DFT results

PBEsol (partly with r2SCAN force constants) + T-matrix and Boltzmann transport run on 4H-SiC, point defect F(C), 4H polytype, hexagonal (h) C site, charge -1, F relaxed off the site, no free-carrier scattering, 1e20 defects/cm³ (remark: the same calculation in r2SCAN missed its lab check on dopants that give free carriers; the defect's scattering is probably a little low; from a small supercell, whose images affect the defect strongly) finished: lattice thermal conductivity at 300 K (perpendicular to c) = 153 W/(m K), lattice thermal conductivity at 300 K (along c) = 134 W/(m K)
RPBE//r2SCAN+rVV10 run on α-quartz SiO2(10-10) with 7.6 vicinal silanols per nm², reaction O-H* + SiMe3(NMe2) → O-SiMe3* + HNMe2 (first ligand exchange), 1.31 nm² cell (remark: r2SCAN+rVV10 missed its lab check on barriers; a barrierless path may exist; a higher saddle may lie on the way; a lower path may exist; the saddle covers only a later part of the step) finished: activation barrier (from the start of the path) = 1.29 eV, transition-state energy (relative to the separated reactants) = 1.43 eV
HSE06 on r2SCAN geometries run on a-InZnO (In:Zn = 1:5), O atom (of a hydroxyl; neighbours Zn at 2.01 Å (which has 4 O), Zn at 2.08 Å (5 O), In at 2.25 Å (5 O); H at 0.991 Å; 0.99 Å from the defect) at interstitial H (charge +1; as a hydroxyl; nearest metals Zn at 2.4 Å, In at 2.8 Å, Zn at 2.8 Å, Zn at 2.8 Å and In at 2.9 Å) (remark: such values missed their lab check; a learned potential made the glass; includes a lasting rearrangement of the glass) finished: quadrupole coupling C_Q of ¹⁷O = -4.73 MHz, field-gradient asymmetry η = 0.23
r2SCAN+rVV10 run on otherwise H-passivated Si(001)-2×1 surface, reaction Ga(CH3)3(g) → Ga(CH3)2* + CH3* (dissociative adsorption) at neighbouring atoms of two dimers in one row (bare Ge and bare Ge), 2.36 nm² cell finished: zero-point correction to the reaction energy (from the separated reactants to the product) = 0.05 eV
r2SCAN molecular dynamics run on bare W(100) slab, one impact of a neutral 25 eV He atom, incident along the normal, on a line that passes 1.19 Å from W at the top and 1.11 Å from W 1.5 Å below the top, slab at 0 K, depths below the host's highest atom, negative above it (remark: one trajectory, not a mean) finished: gain in potential energy (at 82.1 fs) = 1.27 eV
RPBE//rev-vdW-DF2 run on flake-C10 adsorbed on Rh(111), flake-C10: two fused rings of six bare carbon atoms (remark: the same calculation in rev-vdW-DF2 missed its lab check) finished: formation energy (against CH4(g) and H2(g)) = 20.71 eV
r²SCAN run on an extra F atom in amorphous Ta36Si14N50, mean over cells, most stable site half filled in equilibrium with ideal F2 gas (remark: not checked against measurements; a cell of the glass isn't fully settled; a learned potential made the glass) finished: log10 of the gas pressure in bar (25 °C) = -128.5, log10 of the gas pressure in bar (100 °C) = -100.9, log10 of the gas pressure in bar (400 °C) = -52.0
TASK on r2SCAN+rVV10 geometries run on 2H-WS2 (space group P63/mmc) doped with 2.3×10²¹ cm⁻³ arsenic occupying 6.25% of the sulfur sites, bulk layered crystal, periodic array of neutral dopants, at the undoped r2SCAN+rVV10 lattice, no spin-orbit coupling (remark: not checked against measurements) finished: Fermi level below the valence band edge (undoped host with as many holes in jellium) = 0.757 eV
RPBE//rev-vdW-DF2 run on the reaction CH3NH2* → CH2NH2* + H* on Si/Ti-terminated C54-TiSi2(131) (axes a < b < c) finished: activation barrier from the adsorbed reactant = 1.19 eV, energy of the transition state relative to the gas-phase reactant = 0.14 eV
r2SCAN+rVV10 run on Hf0.5Zr0.5O2 (polar orthorhombic Pca2₁) doped with Be on 6.25% of the cation sublattice and charge-balanced by vacancies on 3.12% of O sites, stress-free, one quasi-random Hf15Zr15Be2O62 cell (remark: not checked against measurements) finished: computed band gap (counting any defect levels) = 4.41 eV
transition-state theory on optB88-vdW//r2SCAN+rVV10 run on bare cobalt(0001), tetrakis(dimethylamido)titanium adsorbed, 0.84 nm² cell, gas at 10 Pa (remark: not checked against measurements; crowded by its periodic images) finished: log10 of the equilibrium fractional coverage by the intact molecule, ignoring reactions (250 °C) = -0.6
r2SCAN+rVV10 run on molybdenite (MoS2) in No. 194, point defect Er(Mo) (remark: the spin is unsure) finished: unpaired electrons outside 4f shells (charge 0) = 1, unpaired electrons outside 4f shells (charge -2) = 1, unpaired electrons outside 4f shells (charge -3) = 0.0
HSE06 ΔSCF on r2SCAN geometries run on Ga2O3 with an amorphous structure, Ga atom (with a share of the trapped electrons; neighbours O at 1.92, 1.97, 2.00 and 2.10 Å; nearest metal Ga at 2.43 Å; 5.37 Å from the defect) at interstitial H (charge -1; as a hydroxyl; nearest metals Ga at 2.4 Å, Ga at 2.4 Å, Ga at 2.5 Å, Ga at 2.8 Å and Ga at 3.2 Å) (remark: not checked against measurements; a learned potential made the glass; metals trap two of the electrons, and in HSE06 such forms are almost never as stable as charge +1; includes a lasting rearrangement of the glass; without the cell's charged background, about 0.2 eV higher per unit of positive charge) finished: core-level Ga 2p binding-energy shift (relative to its element's mean in the defect-free film) = -0.85 eV
PBEsol on r2SCAN+rVV10 geometries run on rock-salt phase of SrO, stress-free, space group Fm-3m, pseudocubic axes a ≤ b ≤ c (remark: this method missed its lab check) finished: optical permittivity along a = 3.86, optical permittivity along b = 3.86, optical permittivity along c = 3.86
PBEsol run on monoclinic (P21/c) HfO2 with Bi on 12.5% of the cation sites and compensating vacancies on 3.12% of the O sites, stress-free, one quasi-random Hf28Bi4O62 cell (remark: not checked against measurements) finished: mean optical permittivity = 5.12
r²SCAN run on hydrogen interstitial (H_i) in a-In-Ga-Zn-O with In:Ga:Zn = 5:1:6, charge -1, with H bonded to In at 1.89 Å, In at 2.00 Å, In at 2.18 Å, and 2.51 Å from the nearest O (remark: a learned potential made the glass; this method's wavenumbers just missed their lab check) finished: highest harmonic wavenumber of H = 1500 cm-1, Bader charge of H = -0.50 e
r2SCAN+rVV10 run on bare copper(111), inhibitor layer of (diethylamino)trimethylsilane (bound by SiMe3(NEt2) → SiC7H18N* + ½ H2), 1.48 nm² cell (remark: this method missed its lab check on layers' densities and losses; the full layer is unfavourable at 200 °C and 100 Pa; this layer may not form) finished: reaction energy per added molecule (from 0.7 to 1.3 per nm²) = 0.04 eV, reaction energy per added molecule (from 1.3 to 2 per nm²) = 0.42 eV
r2SCAN + transition-state theory with a kT/h prefactor run on near-interface regular In–O bond, a-HfO2 on a-In2O3, 0.5 Å into the amorphous In2O3 from interface 1, total charge 0, reaction: among the atoms of In-O + H2, a step that breaks In-O, In-O, In-O, In-O, In-O, In-O and H-H and forms In-O, In-O, In-O, In-H, In-H, In-O, In-O, In-O and O-H (remark: one path at one site in one model; a more direct path may be much lower; not checked against measurements) finished: log10 of the zero-point-corrected forward rate per second (at 125 °C) = 2.7, log10 of the zero-point-corrected forward rate per second (at 400 °C) = 7.1, log10 of the zero-point-corrected reverse rate per second (at 125 °C) = -5.2, log10 of the zero-point-corrected reverse rate per second (at 400 °C) = 2.4
HSE06-D3(BJ)//r2SCAN+rVV10 run on non-crystalline TiO2 with 4.1 surface OH groups per square nanometer, reaction O-H* + Hf(NMe2)4 → O-Hf(NMe2)3* + HNMe2 (Hf(NMe2)4 = tetrakis(dimethylamido)hafnium) at a full inhibitor layer of bis(dimethylamino)dimethylsilane (bound by SiMe2(NMe2)2 + H* → SiC4H12N* + C2H7N; 2.0 per nm²), 1.46 nm² cell (remark: not checked against measurements; one patch of a glass that a learned potential made) finished: reaction energy (from the separated reactants to the adsorbed products) = -1.67 eV, reaction energy (from the separated reactants to the separated products) = -1.17 eV
harmonic transition-state theory on r2SCAN+rVV10//rev-vdW-DF2 run on reaction Al(acac)Cl2* → AlCl2* + acac* on Al-terminated θ-CuAl2(001), acac: acetylacetonate (remark: the same calculation in rev-vdW-DF2 missed its lab check on barriers; DFT didn't follow the whole path) finished: log10 of the reaction probability per collision from the gas (300 °C) = 0.0
HSE06 on r2SCAN geometries run on amorphous In-Ga-Zn oxide (In:Ga:Zn = 2:1:1), In atom (neighbours O at 2.03, 2.05, 2.07, 2.19 and 2.52 Å; nearest metal Ga at 3.07 Å; 3.07 Å from the defect) at interstitial H (charge +1; as a hydroxyl; nearest metals Zn at 2.5 Å, In at 2.5 Å, In at 2.6 Å, Ga at 2.7 Å and In at 3.1 Å) (remark: such values missed their lab check, which had only other elements; a learned potential made the glass) finished: quadrupole coupling C_Q of ¹¹⁵In = 385 MHz, field-gradient asymmetry η = 0.59
r2SCAN+rVV10 run on freestanding (110)-oriented Hf0.5Zr0.5O2 thin film 8 cation layers thick, cut from the ferroelectric orthorhombic Pca2_1 phase, polar axis c, Hf and Zr in alternate planes, with 1 × (O replaced by 2 Cl) on each face per 37 Å² cell (remark: not checked against measurements; the k-mesh can miss a band edge) finished: ionisation energy (mean of both faces) = 8.38 eV, electron affinity (mean of both faces) = 4.30 eV, computed band gap (counting any surface states) = 4.07 eV
PBE0-D3(BJ)//ωB97X-D3(BJ) run on gas-phase reaction Hf(CH3O)3Cp + HOSiH2OSiH2OH → Hf(OSiH2OSiH2OH)(CH3O)2Cp + CH3OH, path: direct proton transfer from the second OH; second reactant: a molecular model of a pair of neighbouring silanols; surface modeled: silica (remark: not checked against measurements; the saddle lies below the separated products) finished: activation enthalpy at 298 K (from separated reactants, singlet path) = -55.5 kJ/mol
r²SCAN run on orthorhombic Hf0.5Zr0.5O2 slab between the (111) surfaces of two TiN electrodes, with a further 5.6 O atoms per square nanometre, N atom (bonded to 5 Ti at 1.98 to 2.29 Å; 1.9 Å from the defect's centre; 0.7 Å into the electrode from the electrode's outer plane that the polarization points towards) at interstitial H (2.6 Å into the electrode from the electrode's outer plane that the polarization points towards) in a stack (remark: one small model of the interface; the oxide has a head-to-head domain wall) finished: Bader charge of N (ground state) = -1.74 e